compound  system  method  remark  result
bare Ru(0001)  reaction MoOF4 → MoOF3* + F*, 1.01 nm² cell  r²SCAN+rVV10  not checked against measurements  final-state energy with products adsorbed, relative to reactants at infinite separation -2.63 eV
elementary step CuO(acac)* → CuO* + acac* over the Cu(111) slab  acac: acetylacetonate  rev-vdW-DF2  this method puts whole depositions too far uphill  reaction energy with each species adsorbed separately 0.87 eV
monoclinic HfO2(-111) hydroxylated to 2.3 OH/nm² at terminal sites and 2.3 OH/nm² at bridging sites  reaction O-H* + MoO2Cl2 → O-MoO2Cl* + HCl, slab cell with a surface area of 1.31 nm²  optB88-vdW//r²SCAN+rVV10  not checked against measurements  final-state energy with products adsorbed, relative to reactants at infinite separation -2.06 eV; reaction energy including product desorption, relative to the separated reactants -1.57 eV; gaseous product desorption energy 0.49 eV
Si(111) whose top-layer Si atoms each carry one F  etch step (*Si)3SiF + CF3(g) → (*Si)2SiF(CF3) + *Si• (CF3• breaking the Si-Si back bond), A = 1.15 nm² per surface cell  HSE06-D3(BJ)//r²SCAN+rVV10 with a ωB97M-V cluster correction  not checked against measurements; its electronic state is in doubt  product energy with respect to the separated reactants -0.07 eV
hydroxylated bixbyite In2O3(111) with 3.4×10¹⁴ cm⁻² bridging OH groups  reaction O-H* + O-ZnEt* → (O)2Zn* + C2H6 (later ligand exchange; following O-H* + ZnEt2 → O-ZnEt* + C2H6; the grafted Zn is bonded to one O and one OH of the surface), lateral cell area of 1.78 nm²  r²SCAN+rVV10  not checked against measurements  energy of reaction to the separated products, best of the sites examined 1.24 eV
surface reaction AlH3Cl_ads → AlH2Cl_ads + H_ads on CoAl(110), Al/Co termination  -  RPBE//rev-vdW-DF2  this method puts whole depositions too far uphill  reaction energy with each species adsorbed separately -0.93 eV
reaction Cu(hfac)* → Cu(CF3C(O)CC(CF3)O)* + H* on Al-terminated θ-CuAl2(001)  hfac: hexafluoroacetylacetonate  optB88-vdW//rev-vdW-DF2  this method puts whole depositions too far uphill  reaction energy with each species adsorbed separately 0.91 eV
a-SiOC (9 at.% C, H-free, Si42C10O64 supercell)  reaction Si-O + HF → Si-F + H-O of one molecule with one Si-O bond, one 1.68 Å bond chosen for a low-energy final state, first coordination shell 3 O + 1 C around the attacked Si and 2 Si around the leaving O, whose bond angle is 125°  rev-vdW-DF2 on r²SCAN+rVV10 geometries  the same calculation in r2SCAN+rVV10 missed its lab check on reaction energies; the glass is a bond-switching model  E(product) − E(empty glass) − E(free molecule) -1.45 eV
decomposition of the PO adsorbate to O and P adatoms on iridium (111)  -  r²SCAN+rVV10//rev-vdW-DF2  not checked against measurements  reaction energy with each species adsorbed separately 0.31 eV
clean W(110) surface  reaction [S]* + HfCp2Me2 → Me* + [S]Hf(C5H5)2Me* (HfCp2Me2 = bis(cyclopentadienyl)dimethylhafnium) at a full inhibitor layer of butanethiol (bound by BuSH → C4H9* + S* + ½ H2; 2.7 per nm²), slab cell with a surface area of 1.48 nm²  optB88-vdW//r²SCAN+rVV10  not checked against measurements  final-state energy with products adsorbed, relative to reactants at infinite separation 0.37 eV
OH-terminated amorphous SiO2 (4.1 OH nm⁻²)  reaction C5H13O2Si* + H* → C3H8 + C2H6O2Si* at a full inhibitor layer of trimethoxy(propyl)silane (bound by Si(nPr)(OMe)3 + H* → SiC5H13O2* + CH4O; 2.8 per nm²), slab cell with a surface area of 1.45 nm²  optB88-vdW//r²SCAN+rVV10  r2SCAN+rVV10 missed its lab check on layers' densities and losses; one patch of a glass that a learned potential made; the slab has a lower form  reaction energy to the adsorbed products -0.76 eV; E_rxn, separated final state -0.49 eV; gaseous product desorption energy 0.27 eV
the reaction Mo(CO)2* → Mo(CO)* + CO* on Mo(110)  -  RPBE//rev-vdW-DF2  this method puts whole depositions too far uphill  reaction energy with each species adsorbed separately 0.39 eV
reaction Al(hfac)(CH3)* → Al(hfac)* + CH3* on Rh(211)  hfac: hexafluoroacetylacetonate  optB88-vdW//rev-vdW-DF2  this method puts whole depositions too far uphill  reaction energy with each species adsorbed separately -0.44 eV
surface reaction RuCl2(CO)3* + H* → RuCl(CO)3* + HCl* on the Ru/Si-terminated (110) surface of CsCl-type RuSi  -  r²SCAN+rVV10//rev-vdW-DF2  this method puts whole depositions too far uphill  reaction energy with each species adsorbed separately 0.58 eV
reaction cyclo[CH2CH2CH2CH2CH2CH]* → cyclo[CH2CH2CH2CH2CHCH]* + H* on Mo/N-terminated β-Mo2N(001)  -  RPBE//rev-vdW-DF2  not checked against measurements  reaction energy with each species adsorbed separately 0.27 eV
surface decomposition of SiClCH3* to SiCH3* + Cl* on the Si termination of tetragonal-phase WSi2(112)  -  rev-vdW-DF2  not checked against measurements  reaction energy with each species adsorbed separately -0.27 eV